First-principles data

Ba₅Ga₄Mg₄ [I4/m] was studied in r²SCAN, where its resistivity times mean free path along worst axis equals 39.4 ×10⁻¹⁶ Ω m² and its spin polarisation of current equals -15 %.

Ni₂Pt₈Zn [C2/m] was studied in r²SCAN, where its resistivity times mean free path along worst axis equals 19.6 ×10⁻¹⁶ Ω m² and its spin polarisation of current equals 15 %.

Within r²SCAN, C₃MoV₂W [Cm] is found to have a resistivity times mean free path along worst axis of 16.4 ×10⁻¹⁶ Ω m².

Within r²SCAN, Mg4ZnTa3N8 [R-3m] is found to have a resistivity times mean free path along worst axis of 33.6 ×10⁻¹⁶ Ω m².